Computed values

r2SCAN+U run on Cu9(PO4)8 [P-1] finished: cell volume per atom = 11.9 Å^3/atom
DFT-r2SCAN run on Ca2Ga2O5 [Ima2, orthorhombic] finished: cell volume per atom = 12.1 Å^3/atom